{"formula": "bare a-HfO₂", "case": "reaction Ru(dmbd)(CO)3 → Ru(dmbd)(CO)2* + CO (Ru(dmbd)(CO)3 = tricarbonyl(2,3-dimethylbutadiene)ruthenium), 1.19 nm² supercell, gas pressure 10 Pa", "xc": "transition-state theory on r2SCAN+rVV10", "remark": "this method missed its lab check on sticking probabilities; a lower path may exist; one patch of a glass that a learned potential made", "log10(net TOF / s⁻¹) at 150 °C, without competing reactions": -3.6, "log10(net TOF / s⁻¹) at 250 °C, without competing reactions": -3.0, "log10(net TOF / s⁻¹) at 350 °C, without competing reactions": -2.9, "log10(net TOF / s⁻¹) at 450 °C, without competing reactions": -2.9}
{"formula": "pristine Ru(0001)", "case": "reaction RuO4 → RuO4* (between the inhibitors) at a full inhibitor layer of butanoic acid (bound by nPrCOOH → C4H7O2* + ½ H2; 6.3 per nm²), 1.57 nm² supercell, gas pressure 10 Pa", "xc": "transition-state theory on r2SCAN+rVV10", "remark": "not checked against measurements; from a constrained structure, not a true saddle; the adsorbed precursor is ionized, so this holds only at about one per cell; the inhibitors move aside, over an unknown barrier; the top may be a constrained point on the way into the layer; with estimated vibrations", "log10(net TOF / s⁻¹) at 150 °C, without competing reactions": -21.2, "log10(net TOF / s⁻¹) at 250 °C, without competing reactions": -17.0, "log10(net TOF / s⁻¹) at 350 °C, without competing reactions": -14.2}
{"formula": "pristine W(110)", "case": "reaction Ta(NtBu)(NMe2)3 → C10H26N4Ta* + H* (by C-H scission; Ta(NtBu)(NMe2)3 = (tert-butylimido)tris(dimethylamido)tantalum) at a full inhibitor layer of aniline (bound by aniline → C6H6N* + ½ H2; 2.7 per nm²), 1.48 nm² supercell, gas pressure 10 Pa", "xc": "transition-state theory on optB88-vdW//r2SCAN+rVV10", "remark": "not checked against measurements; a product has no bond to the surface, and might desorb; an unconfirmed saddle; assumes that the H is carried off; the inhibitors move aside, over an unknown barrier; with estimated vibrations", "log10(net TOF / s⁻¹) at 150 °C, without competing reactions": -6.0, "log10(net TOF / s⁻¹) at 250 °C, without competing reactions": -6.2, "log10(net TOF / s⁻¹) at 350 °C, without competing reactions": -6.3}
{"formula": "pristine Cu(111)", "case": "reaction [C4H9S]* + HfCp(OMe)3 → OMe* + [C4H9S]Hf(C5H5)(OMe)2 (HfCp(OMe)3 = (cyclopentadienyl)trimethoxohafnium) at a full inhibitor layer of butanethiol (bound by BuSH → C4H9S* + ½ H2; 6.1 per nm²), 1.48 nm² supercell, gas pressure 10 Pa", "xc": "transition-state theory on r2SCAN+rVV10", "remark": "not checked against measurements; a surface atom is drawn up, over an unknown barrier; an inhibitor lifts off the surface, over an unknown barrier; from a constrained structure, not a true saddle; the final products' energy is unknown; with estimated vibrations", "log10(net TOF / s⁻¹) at 150 °C, without competing reactions": -47.4, "log10(net TOF / s⁻¹) at 250 °C, without competing reactions": -39.1, "log10(net TOF / s⁻¹) at 350 °C, without competing reactions": -33.5}
{"formula": "(NH₂ + H)/Si(100)-(2×1) (1 NH₂ and 1 H per dimer, all NH₂ on the same side of the row)", "case": "reaction Si-H* + MoOCl4 → Si-MoOCl3* + HCl, 1.18 nm² supercell, gas pressure 10 Pa", "xc": "transition-state theory on rev-vdW-DF2//r2SCAN+rVV10", "remark": "this method missed its lab check on sticking probabilities; an electron probably moves on adsorption; with estimated vibrations", "log10(net TOF / s⁻¹) at 150 °C, without competing reactions": 0.5, "log10(net TOF / s⁻¹) at 250 °C, without competing reactions": 1.3, "log10(net TOF / s⁻¹) at 350 °C, without competing reactions": 0.9, "log10(net TOF / s⁻¹) at 450 °C, without competing reactions": 0.6}
{"formula": "bare TiN(100)", "case": "reaction [C6H5N]H* + MoO2(acac)2 → [C6H5N]MoO(OH)(acac)2* (MoO2(acac)2 = bis(acetylacetonato)dioxomolybdenum) at a full inhibitor layer of aniline (bound by aniline → C6H6N* + ½ H2; 4.5 per nm²), 1.78 nm² cell, gas at 10 Pa", "xc": "transition-state theory on rev-vdW-DF2//r2SCAN+rVV10", "remark": "not checked against measurements; from a constrained structure, not a true saddle; its electronic state is in doubt; the final products' energy is unknown; with estimated vibrations", "log10(net TOF / s⁻¹) at 150 °C, without competing reactions": -60.8, "log10(net TOF / s⁻¹) at 250 °C, without competing reactions": -50.2, "log10(net TOF / s⁻¹) at 350 °C, without competing reactions": -43.1}
{"formula": "a-Al₂O₃ with 7.2 F/nm²", "case": "reaction Hf(OtBu)4 → Hf(OtBu)3* + OtBu* (Hf(OtBu)4 = tetrakis(tert-butoxo)hafnium), 2.22 nm² supercell, gas pressure 10 Pa", "xc": "transition-state theory on ωB97M-V//r2SCAN+rVV10", "remark": "r2SCAN+rVV10 missed its lab check on sticking probabilities; a higher saddle may lie on the way; an unconfirmed saddle; includes a rearrangement of the surface; one patch of a glass that a learned potential made; the slab has a lower form; with estimated vibrations", "log10(net TOF / s⁻¹) at 150 °C, without competing reactions": 4.1, "log10(net TOF / s⁻¹) at 250 °C, without competing reactions": 4.0, "log10(net TOF / s⁻¹) at 350 °C, without competing reactions": 4.0, "log10(net TOF / s⁻¹) at 450 °C, without competing reactions": 4.0}
{"formula": "a-Ta₂O₅ with an OH site density of 4.7 sites/nm²", "case": "reaction Mo(MeCp)(CO)2(NO) → Mo(CO)2(NO)* + MeCp* (Mo(MeCp)(CO)2(NO) = dicarbonyl(methylcyclopentadienyl)(nitrosyl)molybdenum), 1.27 nm² supercell, gas pressure 10 Pa", "xc": "transition-state theory on ωB97M-V//r2SCAN+rVV10", "remark": "r2SCAN+rVV10 missed its lab check on sticking probabilities; one patch of a glass that a learned potential made; the product can fall back, so it assumes a further step that takes 1 s; the saddle may be that of another motion; the slab has a lower form; with estimated vibrations", "log10(net TOF / s⁻¹) at 150 °C, without competing reactions": -12.6, "log10(net TOF / s⁻¹) at 250 °C, without competing reactions": -11.3, "log10(net TOF / s⁻¹) at 350 °C, without competing reactions": -11.9, "log10(net TOF / s⁻¹) at 450 °C, without competing reactions": -12.3}